When Ge1 Mo1 Pt1 (space group Pnma, No. 62) is calculated with DFT (r2SCAN), the Debye temperature from elastic wave velocities is 324.5 K.
When Au2 Ba1 S3 Se1 Si1 (space group P1, No. 1) (P1 order with 40% unlike pairs) is calculated with hybrid DFT (HSE06), the total energy with respect to the P1 configuration with 50% unlike-atom pairs is -0.741 meV/atom.
We ran PET-OMat-S+D3(BJ) (machine-learned potential) on ordered InTe0.5Se0.5 (space group P3m1, No. 156) and found that its ΔHf is -0.37 eV/atom.
We ran vdW-DF2 on V2Pt2Se7Te (space group P3m1) (no spin) (remark: doubtful: it includes the strain energy of another functional's geometry) and found that its energy difference E − EFM (reference initialized as FM) is 307.7 meV per V atom.